DFT results

Task: estimate the r2SCAN result for monoclinic IrNi2Co2 (C2/m).
Answer: total magnetic moment per atom 1.24 μB per atom